Simulation summary

Calculations on SnSe [I4/mmm, No. 139] with OFR2 yield a reflectance at 589 nm of 54.78 %, an extinction coefficient k at 589 nm of 3.027, a refractive index n (λ = 193 nm) of 1.343 and an extinction coefficient k at 193 nm of 1.462. As measured, SnSe (orthorhombic distorted rock salt, Pnma) has a refractive index of 3.9 (300 K). With r2SCAN, we obtain for WC [P4/nmm, No. 129] a reflectance at 589 nm of 67.28 %, a refractive index n (λ = 589 nm) of 2.050 and a refractive index n (λ = 193 nm) of 2.327. With PBEsol, we obtain for NbCo [P2/m, No. 10] a reflectance at 589 nm of 61.66 %, a refractive index n (λ = 589 nm) of 3.548, an extinction coefficient k at 589 nm of 4.041, a refractive index n (λ = 193 nm) of 0.865 and an extinction coefficient k at 193 nm of 2.692. Calculations on YHf4Ni5 [P4/mmm, No. 123] with r2SCAN (remark: doubtful: two programs disagree under PBEsol) yield a reflectance at 589 nm of 42.33 %, a refractive index n (λ = 589 nm) of 2.376, an extinction coefficient k at 589 nm of 2.254 and an extinction coefficient k at 193 nm of 2.407. With r2SCAN, we obtain for Sb [P4/mmm] a reflectance at 589 nm of 93.66 %, an extinction coefficient k at 589 nm of 5.927, a refractive index n (λ = 193 nm) of 1.755 and an extinction coefficient k at 193 nm of 2.334. In experiments on Sb (rhombohedral, R-3m), the refractive index is 3.04 (at 589 nm). With MS-PBEl, we obtain for Co2PdGeSi2 [P4/mmm] a reflectance at 589 nm of 52.49 %, a refractive index n (λ = 589 nm) of 2.561, an extinction coefficient k at 589 nm of 2.981, a refractive index n (λ = 193 nm) of 2.282 and an extinction coefficient k at 193 nm of 3.002. With LAK, we obtain for ZrAu5Ag2 [I4/mmm, No. 139] a reflectance at 589 nm of 59.09 %, a refractive index n (λ = 589 nm) of 2.500, an extinction coefficient k at 589 nm of 3.492, a refractive index n (λ = 193 nm) of 1.126 and an extinction coefficient k at 193 nm of 1.611. With rev-vdW-DF2, we obtain for MnRh3O8 [R-3m] a reflectance at 589 nm of 22.33 %, a refractive index n (λ = 589 nm) of 2.526, an extinction coefficient k at 589 nm of 0.759, a refractive index n (λ = 193 nm) of 1.789 and an extinction coefficient k at 193 nm of 1.911.